Simulation summary

When a Li-for-Zn substitution (site 3 of 3) in monoclinic Sr5Zn6 (No. 12) (sublattice concentration 1/18) is calculated with vdW-DF-cx, the electronic DOS in a window of about ±0.4 eV centered on the Fermi energy is 0.828 states/eV per atom.
We ran DFT-PBEsol on trigonal NaLiBe2P2 (No. 164) and found that its computed widest gap in the density of states around EF is 1.449 eV and its computed E_gap (HOMO-LUMO) is 1.449 eV.
When a film, in (11-20) orientation, of MgHfAs2 (ca. 8 Å thick, in the ordered crystal's own setting, outermost As sites occupied by P) is calculated with DFT-PBEsol, the work function φ is 4.29 eV.
When rhombohedral AuSb (No. 166) is calculated with DFT-r2SCAN, the unit cell dimension a is 4.118 Å, the c is 19.21 Å, the ρ is 11.26 g/cm3, the average nearest-neighbor distance is 2.746 Å and the minimum distance between any two atoms is 2.746 Å.
When triclinic Ru2Zn11In (No. 1) (closely spaced impurity pair) is calculated with DFT-HSE06 (remark: doubtful: it includes the strain energy of another functional's geometry), the E_int of the pair (< 0 for attraction) is 0.053 eV.
When the (100) surface of tetragonal Sr2Zr2Sb2OF2 (No. 139) (4.3 Å thick film) is calculated with DFT-PBEsol, the electron affinity is 3.12 eV.
When the (010) surface of monoclinic iron(II) tantalate (No. 12) (7.5 Å thick film) is calculated with SOGGA, the largest local spin magnetic moment μ_spin is 3.601 μ_B.
We ran r²SCAN50 on BaSiN2 (I-42d) and found that its median photon energy of the optical transitions is 11.56 eV.